Relaxed structures from a DFT study of AlEt3 adsorbed on bare β-Si3N4(0001)

They can include metastable forms and reference structures, such as a clean host or a free molecule. Learned potentials proposed many of the starting structures, and made any amorphous part.

A slab (AlC6H33N60Si45), relaxed in r2SCAN+rVV10 with the first 60 atoms held:
145
Lattice="13.1581 0 0 -6.5791 11.3953 0 0 0 28" pbc="T T F"
H 10.907 0.976 5
H 6.859 1.361 5
H 1.971 1.461 5
H 4.328 4.775 5
H 0.28 5.159 5
H 8.55 5.26 5
H -2.251 8.573 5
H 6.859 8.957 5
H 1.971 9.058 5
H 4.546 1.866 5.36
H -0.657 2.727 5.36
H 9.268 3.005 5.359
H -2.033 5.664 5.36
H 5.922 6.525 5.36
H 2.689 6.803 5.359
H 4.546 9.463 5.36
H -0.657 10.323 5.36
H -3.89 10.602 5.359
N 8.772 0 6.197
Si 10.487 0.212 6.197
Si 7.731 1.379 6.197
Si 1.52 2.207 6.197
N -0.203 2.392 6.197
N 4.609 2.426 6.197
N 8.752 2.779 6.197
N 2.193 3.798 6.197
Si 3.908 4.011 6.197
Si 1.152 5.177 6.197
Si 8.099 6.006 6.197
N -1.97 6.225 6.197
N 6.376 6.191 6.197
N 2.173 6.577 6.197
N -4.386 7.597 6.197
Si -2.672 7.809 6.197
Si 7.731 8.975 6.197
Si 1.52 9.804 6.197
N -0.203 9.989 6.197
N 4.609 10.023 6.197
N -4.406 10.375 6.197
N 4.386 0 7.649
N 10.985 1.02 7.649
N 1.97 1.372 7.649
N 6.782 1.406 7.649
Si 5.059 1.591 7.649
Si -1.152 2.42 7.649
Si 9.251 3.586 7.649
N -2.193 3.799 7.649
N 4.406 4.818 7.649
N 0.203 5.205 7.649
N 8.549 5.171 7.649
Si -1.52 5.389 7.649
Si 5.427 6.218 7.649
Si 2.672 7.384 7.649
N 4.386 7.597 7.649
N -2.173 8.617 7.649
N 1.97 8.969 7.649
N 6.782 9.003 7.649
Si 5.059 9.188 7.649
Si -1.152 10.017 7.649
Si -3.908 11.183 7.649
N 8.77 0.001 9.126
Si 10.499 0.186 9.066
Si 7.744 1.411 9.085
Si 1.488 2.203 9.071
N -0.228 2.357 9.109
N 4.647 2.417 9.11
N 8.738 2.817 9.11
N 2.191 3.792 9.117
Si 3.915 3.985 9.065
Si 1.159 5.194 9.07
Si 8.081 6.018 9.068
N -1.928 6.219 9.108
N 6.349 6.161 9.11
N 2.159 6.609 9.106
N -4.379 7.612 9.121
Si -2.638 7.792 9.125
Si 7.749 9.003 9.071
Si 1.494 9.81 9.072
N -0.227 9.973 9.123
N 4.642 10.011 9.112
N -4.417 10.424 9.12
N 10.916 1.04 10.523
N 4.299 4.842 10.529
N 0.22 5.112 10.526
N 8.602 5.233 10.524
N 6.807 8.939 10.541
N 2.007 9.014 10.532
N 4.389 0.003 10.64
N 6.81 1.347 10.564
N 2.016 1.438 10.551
Si 5.076 1.593 10.626
Si -1.176 2.423 10.621
Si 9.257 3.617 10.628
N -2.192 3.797 10.564
Si -1.53 5.392 10.643
Si 5.414 6.197 10.632
Si 2.677 7.387 10.614
N 4.388 7.593 10.6
N -2.211 8.616 10.602
Si 5.079 9.176 10.631
Si -1.183 10.001 10.608
Si -3.919 11.202 10.647
Si 10.461 0.018 11.776
Si 1.312 2.36 11.787
Si 3.83 3.798 11.771
Si 1.324 5.267 11.785
Si 7.913 6.155 11.765
Si -5.187 9.023 11.775
Si 7.922 1.515 11.851
Si 1.491 9.907 11.862
N -0.267 2.368 12.042
N 4.593 2.414 12.016
N 8.773 2.857 12.039
N 6.329 6.117 12.034
N -1.896 6.198 12.035
N 2.17 6.609 12.025
N -0.158 10.024 12.031
N 4.592 9.996 12.027
N -4.417 10.41 12.046
Si -2.596 7.672 12.061
N 8.793 0.043 12.249
N 8.75 7.569 12.217
N 2.16 3.809 12.262
H 1.893 8.649 13.027
H 6.516 1.72 13.103
H -2.475 9.682 13.408
C -2.211 8.631 13.653
H -1.146 8.37 13.766
Al -0.603 10.25 13.822
H 4.467 0.969 14.136
C 2.106 8.993 14.116
H 2.951 9.674 14.087
C 6.53 1.556 14.22
H 2.482 7.999 14.372
C 5.402 0.577 14.537
H 7.519 1.233 14.553
H 6.376 2.586 14.554
H -4.022 8.448 14.819
C -2.97 8.181 14.899
C 0.895 9.47 14.886
H -2.905 7.097 15.007
H 0.493 8.645 15.484
H 5.301 0.509 15.627
H 1.212 10.232 15.604
H -2.574 8.638 15.81

A slab (AlC6H33N60Si45), relaxed in r2SCAN+rVV10 with the first 60 atoms held:
145
Lattice="13.1581 0 0 -6.5791 11.3953 0 0 0 28" pbc="T T F"
H 10.907 0.976 5
H 6.859 1.361 5
H 1.971 1.461 5
H 4.328 4.775 5
H 0.28 5.159 5
H 8.55 5.26 5
H -2.251 8.573 5
H 6.859 8.957 5
H 1.971 9.058 5
H 4.546 1.866 5.36
H -0.657 2.727 5.36
H 9.268 3.005 5.359
H -2.033 5.664 5.36
H 5.922 6.525 5.36
H 2.689 6.803 5.359
H 4.546 9.463 5.36
H -0.657 10.323 5.36
H -3.89 10.602 5.359
N 8.772 0 6.197
Si 10.487 0.212 6.197
Si 7.731 1.379 6.197
Si 1.52 2.207 6.197
N -0.203 2.392 6.197
N 4.609 2.426 6.197
N 8.752 2.779 6.197
N 2.193 3.798 6.197
Si 3.908 4.011 6.197
Si 1.152 5.177 6.197
Si 8.099 6.006 6.197
N -1.97 6.225 6.197
N 6.376 6.191 6.197
N 2.173 6.577 6.197
N -4.386 7.597 6.197
Si -2.672 7.809 6.197
Si 7.731 8.975 6.197
Si 1.52 9.804 6.197
N -0.203 9.989 6.197
N 4.609 10.023 6.197
N -4.406 10.375 6.197
N 4.386 0 7.649
N 10.985 1.02 7.649
N 1.97 1.372 7.649
N 6.782 1.406 7.649
Si 5.059 1.591 7.649
Si -1.152 2.42 7.649
Si 9.251 3.586 7.649
N -2.193 3.799 7.649
N 4.406 4.818 7.649
N 0.203 5.205 7.649
N 8.549 5.171 7.649
Si -1.52 5.389 7.649
Si 5.427 6.218 7.649
Si 2.672 7.384 7.649
N 4.386 7.597 7.649
N -2.173 8.617 7.649
N 1.97 8.969 7.649
N 6.782 9.003 7.649
Si 5.059 9.188 7.649
Si -1.152 10.017 7.649
Si -3.908 11.183 7.649
N 8.767 0.001 9.116
Si 10.495 0.198 9.068
Si 7.743 1.405 9.072
Si 1.487 2.183 9.129
N -0.232 2.358 9.11
N 4.655 2.414 9.114
N 8.734 2.817 9.109
N 2.202 3.783 9.124
Si 3.921 3.983 9.072
Si 1.173 5.186 9.069
Si 8.064 6.006 9.066
N -1.934 6.217 9.109
N 6.344 6.169 9.117
N 2.161 6.614 9.109
N 8.764 7.596 9.127
Si -2.662 7.78 9.065
Si 7.739 9.001 9.089
Si 1.491 9.807 9.067
N -0.231 9.956 9.111
N 4.645 10.021 9.104
N -4.407 10.402 9.119
N 10.88 1.06 10.523
N 6.813 1.331 10.548
N 4.336 4.831 10.544
N 0.234 5.127 10.527
N 8.593 5.218 10.526
N -2.251 8.622 10.536
N 2.03 9.046 10.537
N 1.988 1.396 10.603
Si 5.08 1.591 10.637
Si -1.147 2.424 10.646
Si 9.263 3.601 10.623
N -2.195 3.803 10.573
Si -1.487 5.368 10.625
Si 5.4 6.211 10.634
Si 2.656 7.406 10.634
N 4.379 7.602 10.601
N 6.803 8.978 10.567
Si 5.051 9.188 10.613
Si -1.161 9.989 10.629
Si -3.89 11.212 10.602
N -2.179 11.39 10.625
Si 10.431 0.029 11.774
Si 7.943 1.488 11.797
Si 3.821 3.774 11.774
Si 1.38 5.248 11.769
Si 7.94 6.124 11.779
Si -2.699 7.541 11.757
Si 1.342 9.963 11.782
Si 7.815 8.988 11.924
N -0.267 2.325 12.035
N 4.646 2.42 12.031
N 8.758 2.842 12.043
N -1.92 6.176 12.038
N 6.358 6.232 12.036
N 2.145 6.637 12.031
N -0.237 9.95 12.033
N 4.585 10.018 12.007
N -4.333 10.309 12.02
Si 1.36 2.18 12.076
N 2.175 3.813 12.224
N -4.362 7.561 12.233
N 8.758 0.021 12.263
H 6.378 9.915 13.076
H 6.715 8.079 13.282
H 3.049 1.108 13.458
H 5.635 0.641 13.688
C 1.991 1.363 13.667
H 1.293 0.516 13.784
C 6.73 9.102 13.757
Al -3.826 10.514 13.805
H 5.746 8.945 14.219
H -1.526 9.661 14.296
C 5.376 0.352 14.708
C -5.266 9.445 14.691
C -2.096 10.504 14.709
H 2.619 3.069 14.843
C 1.919 2.238 14.918
H 0.917 2.654 15.031
H -4.854 8.53 15.126
H 4.88 1.215 15.16
H 6.305 0.183 15.261
H -5.666 10.017 15.535
H -2.328 10.213 15.743
H 2.16 1.675 15.823

A slab (AlC6H33N60Si45), relaxed in r2SCAN+rVV10 with the first 60 atoms held:
145
Lattice="13.1581 0 0 -6.5791 11.3953 0 0 0 28" pbc="T T F"
H 10.907 0.976 5
H 6.859 1.361 5
H 1.971 1.461 5
H 4.328 4.775 5
H 0.28 5.159 5
H 8.55 5.26 5
H -2.251 8.573 5
H 6.859 8.957 5
H 1.971 9.058 5
H 4.546 1.866 5.36
H -0.657 2.727 5.36
H 9.268 3.005 5.359
H -2.033 5.664 5.36
H 5.922 6.525 5.36
H 2.689 6.803 5.359
H 4.546 9.463 5.36
H -0.657 10.323 5.36
H -3.89 10.602 5.359
N 8.772 0 6.197
Si 10.487 0.212 6.197
Si 7.731 1.379 6.197
Si 1.52 2.207 6.197
N -0.203 2.392 6.197
N 4.609 2.426 6.197
N 8.752 2.779 6.197
N 2.193 3.798 6.197
Si 3.908 4.011 6.197
Si 1.152 5.177 6.197
Si 8.099 6.006 6.197
N -1.97 6.225 6.197
N 6.376 6.191 6.197
N 2.173 6.577 6.197
N -4.386 7.597 6.197
Si -2.672 7.809 6.197
Si 7.731 8.975 6.197
Si 1.52 9.804 6.197
N -0.203 9.989 6.197
N 4.609 10.023 6.197
N -4.406 10.375 6.197
N 4.386 0 7.649
N 10.985 1.02 7.649
N 1.97 1.372 7.649
N 6.782 1.406 7.649
Si 5.059 1.591 7.649
Si -1.152 2.42 7.649
Si 9.251 3.586 7.649
N -2.193 3.799 7.649
N 4.406 4.818 7.649
N 0.203 5.205 7.649
N 8.549 5.171 7.649
Si -1.52 5.389 7.649
Si 5.427 6.218 7.649
Si 2.672 7.384 7.649
N 4.386 7.597 7.649
N -2.173 8.617 7.649
N 1.97 8.969 7.649
N 6.782 9.003 7.649
Si 5.059 9.188 7.649
Si -1.152 10.017 7.649
Si -3.908 11.183 7.649
N 8.793 0.011 9.104
Si 10.513 0.195 9.073
Si 7.759 1.397 9.063
Si 1.491 2.193 9.072
N -0.234 2.363 9.112
N 4.66 2.414 9.119
N 8.737 2.828 9.119
N 2.192 3.775 9.104
Si 3.909 3.978 9.064
Si 1.153 5.166 9.105
Si 8.069 6.021 9.063
N -1.938 6.238 9.103
N 6.34 6.152 9.119
N 2.146 6.597 9.103
N 8.752 7.61 9.104
Si -2.682 7.813 9.105
Si 7.733 9.008 9.072
Si 1.528 9.811 9.105
N -0.208 9.955 9.103
N 4.65 10.012 9.112
N -4.417 10.417 9.112
N 10.901 1.085 10.53
N 6.826 1.29 10.533
N 2.068 1.412 10.53
N 4.283 4.839 10.533
N 0.211 5.032 10.546
N 8.629 5.267 10.533
N -2.327 8.697 10.547
N 6.768 8.898 10.53
N 2.116 9.062 10.546
Si 5.107 1.581 10.639
Si -1.156 2.452 10.637
Si 9.235 3.632 10.639
Si -1.482 5.418 10.59
Si 5.395 6.182 10.639
Si 2.628 7.404 10.59
Si 5.034 9.168 10.637
Si -1.147 9.97 10.59
Si -3.878 11.171 10.637
N -2.206 3.852 10.673
N 4.346 7.559 10.673
N -2.141 11.38 10.673
Si 10.426 0.034 11.767
Si 7.967 1.495 11.762
Si 1.395 2.349 11.767
Si 3.891 3.749 11.763
Si 7.88 6.151 11.762
Si 7.916 9.013 11.767
N -1.571 6.567 11.882
N 1.677 6.751 11.882
Al 0 7.597 11.905
N -0.106 9.472 11.882
N -0.188 2.37 12.006
N 4.724 2.412 12.045
N 8.707 2.885 12.045
N 6.306 6.098 12.045
N 4.621 10.048 12.006
N -4.433 10.373 12.007
Si 1.084 5.135 12.09
Si -2.675 7.889 12.091
Si 1.589 9.767 12.09
N 8.757 0.056 12.212
N 2.249 3.784 12.212
N 8.731 7.556 12.212
H -1.739 4.425 13.623
H 3.613 7.676 13.627
H -1.877 10.688 13.624
C 0.288 5.19 13.798
C -2.229 8.55 13.798
C 1.939 9.05 13.798
H 0.026 6.239 13.997
H -1.19 8.252 13.998
H 1.163 8.299 13.997
H -0.601 3.266 14.277
C -0.87 4.319 14.274
C 3.273 8.484 14.275
H 4.05 9.243 14.274
C -2.403 9.989 14.275
H -3.449 10.283 14.278
H 1.168 5.016 14.434
H -2.82 7.875 14.435
H 1.648 9.9 14.434
H -1.162 4.61 15.286
H 3.167 8.09 15.289
H -2.006 10.096 15.287

A slab (AlC6H33N60Si45), relaxed in r2SCAN+rVV10 with the first 60 atoms held:
145
Lattice="13.1581 0 0 -6.5791 11.3953 0 0 0 28" pbc="T T F"
H 10.907 0.976 5
H 6.859 1.361 5
H 1.971 1.461 5
H 4.328 4.775 5
H 0.28 5.159 5
H 8.55 5.26 5
H -2.251 8.573 5
H 6.859 8.957 5
H 1.971 9.058 5
H 4.546 1.866 5.36
H -0.657 2.727 5.36
H 9.268 3.005 5.359
H -2.033 5.664 5.36
H 5.922 6.525 5.36
H 2.689 6.803 5.359
H 4.546 9.463 5.36
H -0.657 10.323 5.36
H -3.89 10.602 5.359
N 8.772 0 6.197
Si 10.487 0.212 6.197
Si 7.731 1.379 6.197
Si 1.52 2.207 6.197
N -0.203 2.392 6.197
N 4.609 2.426 6.197
N 8.752 2.779 6.197
N 2.193 3.798 6.197
Si 3.908 4.011 6.197
Si 1.152 5.177 6.197
Si 8.099 6.006 6.197
N -1.97 6.225 6.197
N 6.376 6.191 6.197
N 2.173 6.577 6.197
N -4.386 7.597 6.197
Si -2.672 7.809 6.197
Si 7.731 8.975 6.197
Si 1.52 9.804 6.197
N -0.203 9.989 6.197
N 4.609 10.023 6.197
N -4.406 10.375 6.197
N 4.386 0 7.649
N 10.985 1.02 7.649
N 1.97 1.372 7.649
N 6.782 1.406 7.649
Si 5.059 1.591 7.649
Si -1.152 2.42 7.649
Si 9.251 3.586 7.649
N -2.193 3.799 7.649
N 4.406 4.818 7.649
N 0.203 5.205 7.649
N 8.549 5.171 7.649
Si -1.52 5.389 7.649
Si 5.427 6.218 7.649
Si 2.672 7.384 7.649
N 4.386 7.597 7.649
N -2.173 8.617 7.649
N 1.97 8.969 7.649
N 6.782 9.003 7.649
Si 5.059 9.188 7.649
Si -1.152 10.017 7.649
Si -3.908 11.183 7.649
N 8.752 0.013 9.104
Si 10.476 0.217 9.105
Si 7.732 1.411 9.073
Si 1.528 2.213 9.106
N -0.208 2.358 9.102
N 4.649 2.414 9.113
N 8.741 2.82 9.112
N 2.214 3.808 9.105
Si 3.935 3.993 9.074
Si 1.18 5.194 9.063
Si 8.069 5.992 9.073
N -1.919 6.213 9.119
N 6.344 6.16 9.115
N 2.159 6.626 9.119
N 8.772 7.574 9.099
Si -2.67 7.776 9.062
Si 7.734 8.964 9.101
Si 1.49 9.82 9.063
N -0.239 9.953 9.118
N 4.639 10.037 9.102
N -4.434 10.397 9.105
N 10.831 1.102 10.545
N 6.767 1.302 10.531
N 2.111 1.461 10.55
N 4.322 4.882 10.532
N 0.246 5.086 10.532
N 8.642 5.21 10.531
N -2.292 8.637 10.53
N 6.79 8.831 10.537
N 2.05 9.065 10.533
Si 5.032 1.57 10.638
Si -1.149 2.376 10.589
Si 9.278 3.575 10.637
Si -1.472 5.38 10.638
Si 5.424 6.248 10.645
Si 2.657 7.43 10.64
Si 5.098 9.216 10.588
Si -1.183 9.98 10.638
Si -3.953 11.199 10.595
N -2.143 3.785 10.672
N 4.374 7.65 10.677
N -2.234 11.356 10.675
Si 7.916 1.415 11.767
Si 3.846 3.831 11.769
Si 1.385 5.293 11.762
Si 7.969 6.146 11.769
Si -2.685 7.546 11.758
Si 1.303 9.95 11.762
Al -0.001 0.005 11.892
N -0.109 1.88 11.881
N 5.011 10.37 11.877
N -4.907 10.546 11.892
N 4.616 2.448 12.007
N 8.725 2.776 12.006
N -1.852 6.211 12.045
N 6.386 6.163 12.021
N 2.127 6.683 12.044
N -0.272 9.898 12.044
Si 10.485 0.294 12.089
Si 1.586 2.172 12.093
Si 7.663 8.927 12.08
N 2.177 3.854 12.214
N -4.328 7.583 12.19
N 2.153 11.355 12.211
H 3.623 0.099 13.631
H 11.276 3.092 13.619
H 5.779 8.31 13.566
C 6.728 8.828 13.71
C 10.932 0.954 13.797
C 1.929 1.451 13.801
H 1.158 0.691 13.992
H 11.97 0.654 13.994
H 6.461 9.844 14.026
C 3.266 0.896 14.284
H 4.034 1.665 14.297
C 10.757 2.392 14.274
H 9.71 2.683 14.285
H 10.341 0.278 14.434
H 1.627 2.296 14.438
H 7.67 7.102 14.651
C 7.532 8.168 14.835
H -4.636 8.615 14.953
H 3.158 0.493 15.294
H 11.161 2.501 15.283
H 7.007 8.271 15.786
